{"formula": "interstitial H at the (110) twin boundary in monoclinic HfO2", "case": "charge -1, one solute atom per 1.15 nm²", "xc": "r2SCAN", "remark": "not checked against measurements; no finite-size charge correction", "segregation energy at the most stable site, relative to an interstitial site in bulk HfO2 (negative = favourable) [eV]": -0.37}
{"formula": "N diffusion toward the bulk at the Pt(111) surface", "case": "the most weakly bound atom of an adsorbed layer of 10.6 N atoms/nm² (5 per cell), with the others left on the surface, from its most stable site on the surface to that up to 2.15 Å deep", "xc": "r²SCAN+rVV10 on rescaled rev-vdW-DF2 geometries", "remark": "not checked against measurements; metastable, as a structure with two adatoms bonded lies lower", "overall barrier height excluding zero-point energy [eV]": 1.64}